Calculated properties

| Compound | Space group | Case | Method | Remark | Result |
|---|---|---|---|---|---|
| Si3Ge (P-4m2) with Bi on 3.12% of the Ge sites (3.8×10²⁰ cm⁻³) | - | ordered alloy, periodic array of neutral dopants, at the undoped r2SCAN lattice, no spin-orbit coupling | HSE06 on r2SCAN geometries | not checked against measurements; the Fermi level is uncertain; the sampled k-points may miss some valleys | Fermi level relative to the conduction band minimum 0.335 eV |
| baddeleyite (ZrO₂) | - | vanadium-for-Zr substitution, net magnetization 1 μB (q = +2), 0 μB (q = +1) | DD-r2SCAN | the same atoms are lower as another defect; such values missed their lab check | effective mode energy in charge state +2, one-dimensional +2/+1 configuration coordinate 34 meV; lattice relaxation energy in charge state +1, starting from the relaxed structure of charge state +2 1.32 eV; Huang–Rhys factor S for relaxation in charge state +1 from the geometry of charge state +2 31; effective mode energy in charge state +1, one-dimensional +2/+1 configuration coordinate 38 meV; spectral width of the emission at T = 0 K (e⁻ capture, initial q = +2) 0.59 eV |
| single osmium adatom on bare TiN(111) ending in Ti | - | - | r2SCAN+rVV10 | this method missed its lab check on barriers; the program warned about an electronic state; the slab's magnetism may be an artefact | Ed (hopping, easiest direction) 0.370 eV |
| OH-terminated α-cristobalite SiO₂(101) with 4.9 single Si-OH groups per nm² | - | band of the antisymmetric C-H stretch of CH3 bonded to N (the lower in wavenumber of 2 such; 7 modes per cell) at the reacting site after the step O-H* + Mo(NMe2)4 → O-Mo(NMe2)3* + HNMe2, slab model with a cell area of 1.6 nm² | rev-vdW-DF2 | such values missed their lab check in r2SCAN+rVV10; the product may have lower forms | intensity-weighted band center in the harmonic approximation 2937 1/cm |
| reaction Ni(EtCp)* → Ni(cyclo[C(CHCH3)CHCHCHCH])* + H* on Ni/Si-terminated NiSi(010) (axes b < a < c) | - | - | optB88-vdW//rev-vdW-DF2 | the same calculation in rev-vdW-DF2 missed its lab check; the barrier may be too low, as DFT didn't follow the whole path | forward barrier Ea,fwd, referenced to the adsorbed reactant 0.70 eV |
| Si dangling bond backed by two O and one Si near the SiO₂/Si(111) interface | - | 1.4 Å into the amorphous SiO2 from interface 1, total charge +1, reaction: Si-H + H in a bond of the channel → bare Si + H2 | HSE06 hybrid DFT | one path at one site in one model; the reactants have a lower arrangement; this method missed its lab check | E_rel of the initial state (ref. neutral DB alone, H₂(g) and one hole at the Si VB edge) -0.89 eV |
| zinc blende GaAs | F4̄3m, cubic | Cu-for-Ga substitution complexed with antisite Ga on the As sublattice, most stable geometry for each charge state | r2SCAN meta-GGA | - | relaxation volume (charge state -2, electron reservoir at the VBM) -0.7 Å^3; defect relaxation volume in charge state -2 at EF = E_CBM -36.2 Å^3; strain derivative of the defect formation energy, dE_f/dε, for biaxial tension in the (001) plane, q = -2, EF at the VBM 4 meV/%; lowest slope of formation energy vs. tensile strain among defect orientations, uniaxial stress along [110], charge -2, Fermi level at the valence band maximum -43 meV/%; max ∂E_form/∂ε for [110] uniaxial stress, tension positive, maximum taken over orientations, charge state q = -2, εF = VBM 47 meV/% |
| amorphous indium-zinc oxide (1:2 In:Zn) | - | O atom (neighbours Zn at 1.97 Å (which has 5 O), Zn at 2.03 Å (4 O), Zn at 2.04 Å (4 O), Zn at 2.06 Å (4 O), Zn at 2.50 Å (5 O); 2.85 Å from the defect) at an O vacancy holding one H (charge -1; as H on metal; the missing O was bonded to 4 Zn; nearest metals Zn at 1.7 Å, Zn at 1.8 Å, Zn at 2.3 Å, Zn at 3.2 Å and Zn at 3.4 Å) | r2SCAN ΔSCF | not checked against measurements; a learned potential made the glass; it may ionize in a larger cell; metals trap two of the electrons, and in HSE06 such forms are almost never as stable as charge +1; includes a lasting rearrangement of the glass; without the cell's charged background, about 0.2 eV higher per unit of positive charge | O 1s BE shift vs. mean O BE of the defect-free film 0.17 eV |
| SiH₂I adsorbate on Si-terminated TaSi₂(101̄2) bearing 15.7 F atoms nm⁻² | - | periodic surface cell of 1.53 square nanometres | rev-vdW-DF2 | the surface itself rearranges; the layer rearranges into a lower form than its reference; the layer has a lower arrangement that the search missed; the search may have missed a lower arrangement of the layer; may include a further rebuilding of the surface | nearest-neighbor distance from adsorbate Si to surface Si 2.44 angstrom; longest intra-adsorbate Si-H bond length 1.49 angstrom; d(Si–I) in the adsorbate 2.45 angstrom |
| CaF2 | Fm-3m | Na on Ca's site next to interstitial H, in its lowest form at each charge | r2SCAN meta-GGA | the supercell may bias an open shell's anisotropy; not checked against measurements | lowest (most negative or least positive) strain derivative of the formation energy among defect orientations, (001) biaxial tension, charge state +1, Fermi level at the valence band maximum -142 meV/%; max. slope of formation energy vs. (001) biaxial tensile strain across orientational variants of the defect, q = +1, EF = VBM -4 meV/%; lowest slope of formation energy vs. tensile strain among defect orientations, uniaxial stress along [110], charge +1, Fermi level at the valence band maximum -65 meV/%; max ∂E_form/∂ε for [110] uniaxial stress, tension positive, maximum taken over orientations, charge state q = +1, εF = VBM 1 meV/% |
| beta-Si3N4 | P63/m | Tc on Si's site, charge +1, spin 1, about Cs symmetry, nucleus: Tc with 4 N at 1.83 to 1.92 Å, part of the defect and with the most spin | PBEsol on HSE06 geometries | transition-metal guests' couplings missed their lab check; the orbital term is left out, and may be large | A_iso(⁹⁹Tc) -176 MHz; ⁹⁹Tc dipolar hyperfine constant b (A∥ = a + 2b) 35.0 MHz |
| dissociation of adsorbed SiH₃N(CH₃)₂ into SiH₂N(CH₃)₂* and H* on Si-terminated CoSi₂(111) bearing 1.8 PF₃ per nm² | - | periodic surface cell of 1.12 square nanometres | harmonic transition-state theory on rev-vdW-DF2 | this method missed its lab check on clean surfaces' barriers; any barrier to entering the layer is left out; may be too fast, as any rise to the separated fragments isn't counted | log10 of the reactive sticking coefficient at 300 °C, neglecting site blocking by the layer -2.2 |
| cubic Ru-Ti compound RuTi | Pm3̄m, cubic | vacancy-mediated migration of Zn, on the Ti sublattice, in a pair with one Ti vacancy | RPBE on r2SCAN geometries | the same calculation in r2SCAN missed its lab check; may not be converged with the cell's size; an upper bound | extrinsic diffusion activation energy (fixed vacancy concentration) 2.75 eV |
| single SnTe sheet adopting the SnS crystal structure | - | initially polar structure relaxed at +2% zigzag strain and fixed armchair cell length | r2SCAN+rVV10 | not checked against measurements | smallest Sn-Te separation for Sn atoms having 5 neighbors 2.89 angstrom; maximum Sn-Te distance for Sn with 5 neighbors 3.43 angstrom |
| Al adatom on Ru(0001) precovered with 13.8 Al atoms per nm² | - | periodic surface cell of 1.02 square nanometres | r2SCAN+rVV10//rev-vdW-DF2 | the same calculation in rev-vdW-DF2 missed its lab check on clean surfaces; the surface itself rearranges | formation energy relative to the Al bulk phase -0.75 eV; shift in adsorption energy vs. the clean surface (positive if weaker) 0.04 eV |
| gas-phase ion-pair formation e⁻ + Mg(EtCp)F → MgF⁺ + EtCp⁻ + e⁻ | - | - | ωB97M-V//ωB97X-D3(BJ) | not checked against measurements | Eth (thermochemical, 0 K) 9.59 eV |
| bcc W Σ5 (210)[001] symmetrical tilt grain boundary containing N | - | at interstitial sites, 1.11 atoms nm⁻² of solute | LAK + Landauer transport | the same calculation in r2SCAN missed its lab check on pure metals' clean boundaries; the functionals differ widely on the added resistance; may not be converged | increase in resistance-area product over the clean boundary 0.070 fΩ m²; area-specific resistance 1.66 fΩ m²; electron reflection coefficient R (mean) 55.3 %; Landauer conductance per unit cross-sectional area 0.3337 ×10¹⁵ S/m² |
| an O vacancy holding one H in amorphous In-Ga-Sn oxide (In:Ga:Sn = 4:1:1) | - | charge 0, with H bonded to In at 1.87 Å, In at 2.04 Å, and 2.68 Å from the nearest O | r2SCAN meta-GGA | a learned potential made the glass | q_Bader(H) -0.46 e |
| interstitial H in amorphous In-Sn-Zn-O with an In:Sn:Zn atomic ratio of 3:1:2 | - | simulation cell of 145 atoms, sample ID 6 | HISS + transition-state theory with r2SCAN prefactors | a learned potential made the glass; the activation energy is too high, to judge by measurements on In-Ga-Zn oxides | activation energy of the defect diffusion coefficient, charge +1, 100–400 °C 1.21 eV; log10 of the diffusion prefactor in cm²/s (charge +1, 100 to 400 °C) -0.9 |
| CHCF(ads) → CCF(ads) + H(ads) on the Ir(100) surface | - | - | rev-vdW-DF2 | not checked against measurements | reaction energy with each species adsorbed separately 0.46 eV |
| reaction Rh(CH2CHCHCH2)(Cp)* → Rh(Cp)* + CH2CHCHCH2* on Rh(211) precovered with 7.9 O per nm² | - | periodic surface cell of 1.78 square nanometres | rev-vdW-DF2 | this method missed its lab check on clean surfaces' barriers; the surface itself rearranges; the layer rearranges into a higher form than its reference, and a lower one may exist; only an estimate, as no saddle converged; it binds differently on the clean surface | transition-state destabilisation relative to the clean surface, both energies referenced to the gas (positive = less stable) 2.34 eV |
| amorphous In-Ga oxide (In:Ga = 1:1) | - | In atom (bonded to 4 O and 1 H; to 5 O without the defect; 2.03 Å from the defect) at an O vacancy with one H 4.3 Å away (charge -1; as H on metal; the missing O was bonded to 1 In and 2 Ga; the metals nearest to the vacant site are Ga at 1.6 Å, Ga at 1.7 Å, In at 1.8 Å, Ga at 2.7 Å and Ga at 4.2 Å) | r2SCAN meta-GGA | not checked against measurements; a learned potential made the glass; metals trap two of the electrons, and in HSE06 such forms are almost never as stable as charge +1; without the cell's charged background, about 0.2 eV higher per unit of positive charge; with the core hole its sign may differ | initial-state contribution to the In 1s binding energy shift from the average over In atoms in the defect-free film 0.51 eV; change in the atom's initial-state In 1s binding energy on introducing the defect 0.29 eV |
| the reaction Zr(CH3)2* → Zr(CH2)(CH3)* + H* on Al-terminated D023-ZrAl3(110) | - | - | harmonic transition-state theory on rev-vdW-DF2 | this method missed its lab check on barriers; the barrier may be too low, as DFT didn't follow the whole path | lg(k_fwd/s⁻¹) at 200 °C 4.3; lg(k_fwd/s⁻¹) at 300 °C 5.8; lg(k_fwd/s⁻¹) at 400 °C 6.9; log10 of the reverse rate constant in s⁻¹ at 300 °C, per site at unit coverages 6.2 |
| gas-phase reaction WO(CH₃O)₂F₂ + CH₃OH → WO(CH₃O)₃F + HF | - | - | CCSD(T)//ωB97X-D3(BJ) | the same calculation in ωB97M-V missed its lab check on transition metals' reaction enthalpies | heat of reaction ΔH at 298 K 10.8 kJ/mol |